| formula | space group | system | functional | mean transverse strain [%] |
|---|---|---|---|---|
| LuFeCrO4 | R3m | +3.6% uniaxial strain along [0001] | GGA-PBE | -0.999 |
| BaNiS2 | P4/nmm | -2% uniaxial strain along [110] | GGA-PBEsol | 0.387 |